Calculated properties

Within PET-OMat-S (machine-learned potential), the (010) surface of KSb (space group P21/c) (10.6 Å film) is found to have a surface energy of 0.2 J/m².
The (11-20) surface plane of AlN4Sc3 (space group R-3m) (4.7 Å thick film) was studied in DFT (LDA) (remark: doubtful: it includes the strain energy of another functional's geometry), where its surface energy equals 3.5 J/m².